## GaMn6ScGe5 (space group P-6m2)
DFT (r2SCAN) results
log moment slope with log volume: 1.00
hydrostatic bulk modulus: 130 GPa